[r2SCAN] La3NbO7 in Pnma, (110) surface: energy of adsorption E_ad of H bound to an anion = 0.59 eV
[r2SCAN] double perovskite Ba2NiMoO6, (111) face, on: anion: energy of adsorption E_ad of H bound to an anion = -0.60 eV
[r²SCAN+U] double perovskite Ca2FeWO6 in P21/c, (010) surface: energy of adsorption E_ad of H bound to an anion = -0.05 eV
[r2SCAN] Bi6 Mo1 O12 in R-3, (11-20) face, on: anion: energy of adsorption E_ad of H bound to an anion = -0.11 eV
[r²SCAN+U] Sc2TiO5 in Cmc21, (110) surface: energy of adsorption E_ad of H bound to an anion = 0.26 eV
[r²SCAN+U] wolframite-type manganese molybdate in P2/c, (010) face: energy of adsorption E_ad of H bound to an anion = -0.45 eV
[r2SCAN] ilmenite-type ZnTiO3 in R-3, (0001) surface, on: anion: energy of adsorption E_ad of H bound to an anion = 0.93 eV
[r²SCAN+U] orthorhombic thulium orthochromite, (100) face, on: anion: energy of adsorption E_ad of H bound to an anion = -0.38 eV
[r2SCAN] tetragonal perovskite BTO, (210) face: energy of adsorption E_ad of H bound to an anion = 0.11 eV
[r²SCAN+U] Cr1 Li4 O6 Ti1 in C2, (10-1) face: energy of adsorption E_ad of H bound to an anion = -1.16 eV
[r²SCAN+U] manganese selenite in P21/c, (11-1) face: energy of adsorption E_ad of H bound to an anion = -0.12 eV
[r2SCAN] orthorhombic bismuth tantalate, (010) face: energy of adsorption E_ad of H bound to an anion = 0.37 eV